Task: estimate the r2SCAN+rVV10 shifted to the HSE06 gap result for tetragonal AlInSb2 in I-42d, #122.
Answer: refractive index at 589 nm (across c) 4.39 and refractive index at 589 nm (along c) 4.34